{"compound": "NiMg4", "space_group": "I4/m", "system": "(1 1 0)-oriented surface, outermost layer Mg, subsurface Mg and Ni", "method": "r²SCAN", "directionally averaged tensile surface stress [N/m]": 0.7}
{"compound": "thiospinel Rh2CoS4", "system": "(1 0 0)-oriented surface, outermost layer Co, subsurface 2 S, from the bulk band edges", "method": "r²SCAN", "EA [eV]": 5.09}
{"compound": "double perovskite RuYSr2O6", "system": "(1 0 -1)-oriented surface, outermost layer O, subsurface O and O, from the bulk band edges", "method": "r²SCAN", "IP [eV]": 5.33}
{"compound": "Nb2InO6", "space_group": "C2/m", "system": "(2 0 -3)-oriented surface, outermost layer 2 O (out of InO4), subsurface O", "method": "r²SCAN", "work function [eV]": 5.59}